DFT results

c-[C(CH$_3$)(NCH$_3$)N(CH$_3$)Si]* → SiC(CH$_3$)(NCH$_3$)$_2$* on Ir(111) | harmonic transition-state theory on RPBE//rev-vdW-DF2 (remark: only an estimate, as no saddle converged; further bonds break past the saddle) | base-10 logarithm of the forward reaction rate constant in s⁻¹ at 200 °C -12.5 | base-10 logarithm of the forward reaction rate constant in s⁻¹ at 300 °C -8.0 | base-10 logarithm of the forward reaction rate constant in s⁻¹ at 400 °C -4.8
CHCCHCCCHCO* fragmentation step giving CHCCHCCCH* + CO* on an Ru(10$\bar{1}$1) slab | harmonic transition-state theory on RPBE//rev-vdW-DF2 | base-10 logarithm of the forward reaction rate constant in s⁻¹ at 200 °C 3.8 | base-10 logarithm of the forward reaction rate constant in s⁻¹ at 300 °C 5.5 | base-10 logarithm of the forward reaction rate constant in s⁻¹ at 400 °C 6.7 | log10(k$_{rev}$/s⁻¹) at 300 °C, per site at unit coverages 0.6
the reaction CH3CH* → CH2CH* + H* on Mo(321) | harmonic transition-state theory on r²SCAN+rVV10//rev-vdW-DF2 (remark: the same calculation in rev-vdW-DF2 missed its lab check on barriers) | base-10 logarithm of the forward reaction rate constant in s⁻¹ at 200 °C 11.8 | base-10 logarithm of the forward reaction rate constant in s⁻¹ at 300 °C 12.0 | base-10 logarithm of the forward reaction rate constant in s⁻¹ at 400 °C 12.2 | log10(k$_{rev}$/s⁻¹) at 300 °C, per site at unit coverages 3.1
reaction of adsorbed TiI₄ with adsorbed AlCl₂ to give adsorbed AlCl₂I and adsorbed TiI₃ on Al-terminated γ-TiAl(110) | harmonic transition-state theory on RPBE//rev-vdW-DF2 (remark: may include the slab's own magnetism; an adsorbed state has a lower form, perhaps behind a barrier; DFT didn't follow the whole path) | log10(k$_f$/s⁻¹) at 200 °C, per site at unit coverages 9.0 | log10(k$_f$/s⁻¹) at 300 °C, per site at unit coverages 9.5 | log10(k$_f$/s⁻¹) at 400 °C, per site at unit coverages 9.8
reaction SiH3OCH(CH2N(CH3)2)(CH3)* → SiH2OCH(CH2N(CH3)2)(CH3)* + H* on Ni/Si-terminated NiSi(010) (axes b < a < c) | harmonic transition-state theory on RPBE//rev-vdW-DF2 (remark: it probably has a faster way to split; the reactant is unbound in this method, so this means little) | base-10 logarithm of the forward reaction rate constant in s⁻¹ at 200 °C 12.7 | base-10 logarithm of the forward reaction rate constant in s⁻¹ at 300 °C 12.8 | base-10 logarithm of the forward reaction rate constant in s⁻¹ at 400 °C 12.9
hydrogen transfer from CH$_2$CCHC(CH$_2$)O* to the Sc/Si-terminated ScSi(010) surface (c < a < b axis convention) to give CH$_2$C(O)CHCCH* and H* | harmonic transition-state theory on optB88-vdW//rev-vdW-DF2 (remark: the same calculation in rev-vdW-DF2 missed its lab check on barriers) | base-10 logarithm of the forward reaction rate constant in s⁻¹ at 200 °C 1.1 | base-10 logarithm of the forward reaction rate constant in s⁻¹ at 300 °C 3.1 | base-10 logarithm of the forward reaction rate constant in s⁻¹ at 400 °C 4.5 | log10(k$_{rev}$/s⁻¹) at 300 °C, per site at unit coverages 3.2
elementary step *WOCl$_4$ + *AlH$_2$ → *WOCl$_3$ + *AlH$_2$Cl on the W(110) surface | harmonic transition-state theory on rev-vdW-DF2 (remark: this method missed its lab check on barriers; close to its periodic image, so may depend on the cell's size; the barrier may be far too high, as the path may not begin at the reactant's lowest pose; only an estimate, as no saddle converged) | log10(k$_f$/s⁻¹) at 200 °C, per site at unit coverages 6.4 | log10(k$_f$/s⁻¹) at 300 °C, per site at unit coverages 7.7 | log10(k$_f$/s⁻¹) at 400 °C, per site at unit coverages 8.5 | log10(k$_{rev}$/s⁻¹) at 300 °C, per site at unit coverages -3.3
the reaction CH3C(O)CHCHCHCH* → CH3C(O)CHCHCHC* + H* on Rh(211) | harmonic transition-state theory on optB88-vdW//rev-vdW-DF2 (remark: the same calculation in rev-vdW-DF2 missed its lab check on barriers) | base-10 logarithm of the forward reaction rate constant in s⁻¹ at 200 °C 10.2 | base-10 logarithm of the forward reaction rate constant in s⁻¹ at 300 °C 10.7 | base-10 logarithm of the forward reaction rate constant in s⁻¹ at 400 °C 11.1 | log10(k$_{rev}$/s⁻¹) at 300 °C, per site at unit coverages 4.5